First-principles data

Crystal	Symmetry	Case	Theory	Remark	Formation energy [eV/atom]
PdAu6In2	C2/m	-	optB88-vdW	doubtful: it includes the strain energy of another functional's geometry	-0.1
CuNiTe	No. 216	-	LDA	doubtful: it includes the strain energy of another functional's geometry	0.0
GaSb3Sr3	No. 14	-	r2SCAN	-	-1.1
CuNi2Zr	No. 139	-	PBEsol	-	-0.3
K2Li2O4Rh	No. 12	-	MACE-MPA-0 (machine-learned potential)	-	-1.5
HfIr8	No. 139	-	r2SCAN+SOC	doubtful: it includes the strain energy of another functional's geometry	-0.3
AlNb8	No. 69	-	PET-MAD-S 1.6 (machine-learned potential)	-	-0.1
Mg2PtS4	No. 74	-	MACE-MPA-0 (machine-learned potential)	-	-0.8
Y6CoCu5	Immm	-	r2SCAN+rVV10	doubtful: it includes the strain energy of another functional's geometry	-0.2
AuBaIn3	No. 107	-	HSE06	doubtful: it includes the strain energy of another functional's geometry	-0.6
Ag3Al4Mg2Pd	No. 1	-	AM05	doubtful: it includes the strain energy of another functional's geometry	-0.2
Bi2O8RuTi	No. 38	-	r2SCAN	-	-1.7
Al3As2In2P3	No. 8	-	r2SCAN	-	-0.6
Ag2BaCuIn	No. 107	-	SCAN+rVV10	doubtful: it includes the strain energy of another functional's geometry	-0.2
Ag4Ba3Sn2	No. 12	-	PET-OMat-S (machine-learned potential)	-	-0.4
CaPt2AlSi	P4/nmm	-	N12	doubtful: it includes the strain energy of another functional's geometry	-0.9
Cr3Pd7	No. 12	-	r2SCAN	not the ground state	-0.1
Nb2PdS3Se3	No. 8	-	r2SCAN+D3(BJ)	-	-0.9
AgF12Ta2	No. 2	-	r2SCAN+SOC	doubtful: it includes the strain energy of another functional's geometry	-3.0
N3NbZr3	No. 63	-	WC	doubtful: it includes the strain energy of another functional's geometry	-1.6
CrMo4	No. 87	-	LDA	doubtful: it includes the strain energy of another functional's geometry	0.1
B3Nb2Zr2	No. 12	-	PBEsol	-	-0.5
Cs2AgPbBr3Cl3	Fmm2	-	HSE06	-	-1.3
In5Rh2	No. 12	-	LDA	doubtful: it includes the strain energy of another functional's geometry	-0.3
Hg2SiS4	I-42m	-	r2SCAN+D3(BJ)	doubtful: it includes the strain energy of another functional's geometry	-0.5
Hf2TiSiGe	Cm	-	PBEsol	-	-0.7
HfSe6Ta2	No. 12	2D form, 1 layer	optB88-vdW	doubtful: it includes the strain energy of another functional's geometry	-0.9
HfZrMoIr	F-43m	-	LDA	doubtful: it includes the strain energy of another functional's geometry	-0.6
AgMgSb	No. 120	-	HSE06	-	-0.3
Mg6O7Zn	No. 139	-	LDA	doubtful: it includes the strain energy of another functional's geometry	-3.0
Ca6Ir3PdSr4	No. 1	-	r2SCAN+D3(BJ)+SOC	doubtful: it includes the strain energy of another functional's geometry	-0.3
Y3Au2Ag3	P-62m	-	TM	doubtful: it includes the strain energy of another functional's geometry	-0.5